Computed values

Rb3KLi2Fe2F12 in Pn-3m, temperature: 800 | PET-OMat corrected by r2SCAN | max(αa, αb, αc) − min(αa, αb, αc) for 300–800 K (MD, DFT-corrected potential) 0.0 ×10⁻⁶ K⁻¹
AsCa2HgP in Cmc2_1, temperature: 800 | PET-MAD corrected by r2SCAN+rVV10 | max(αa, αb, αc) − min(αa, αb, αc) for 300–800 K (MD, DFT-corrected potential) 16.2 ×10⁻⁶ K⁻¹